First-principles data

When the (001) surface of NaLiSrSiO4 [I-4] is calculated with r2SCAN meta-GGA, the surface energy γ is 1.00 J/m².

When a V<sub>5</sub>B<sub>6</sub>(111) slab [Cmmm] is calculated with r2SCAN meta-GGA, the surface energy γ is 3.34 J/m².

We ran r2SCAN meta-GGA on a MgPd<sub>11</sub>P<sub>2</sub>(103) slab [P4/mmm] and found that its surface energy γ is 1.59 J/m².

We ran r2SCAN meta-GGA on a ThNi<sub>4</sub>Al(221) slab [Cmmm] (spin-restricted) and found that its surface energy γ is 1.90 J/m².

We ran r2SCAN meta-GGA on a HoCoNi<sub>2</sub>Be<sub>2</sub>(021) slab [Cmmm] and found that its surface energy γ is 2.26 J/m².

When the (0001) surface of ZrTa2GaC2 [P63/mmc] is calculated with r2SCAN meta-GGA, the surface energy γ is 2.53 J/m².

When a HfNi<sub>2</sub>Si<sub>2</sub>(116) slab [I4/mmm] (spin-restricted) is calculated with DFT (PBEsol), the surface energy γ is 2.15 J/m².

We ran r2SCAN meta-GGA on a Li<sub>2</sub>ZnBe<sub>3</sub>B<sub>2</sub>O<sub>8</sub>(103) slab [P-4] and found that its surface energy γ is 1.40 J/m².